Computed values

r2SCAN meta-GGA predicts that a neutral Ca-on-La antisite in CaLaCo4 (F-43m) (24-atom cell) has a mean density of states in a window of roughly ±0.4 eV centred on EF of 0.809 states/eV per atom, a DOS spin polarization near EF of -62.75 %, a net spin magnetic moment per cell of 20.06 μB and a largest atomic spin magnetic moment of 1.690 μB.

HLE17 predicts that neutral antisite C on the Al sublattice (C_Al) in WAlC2 (P3m1, No. 156) (calculated in a cell of 36 atoms) has a mean density of states in a window of roughly ±0.4 eV centred on EF of 0.367 states/eV per atom.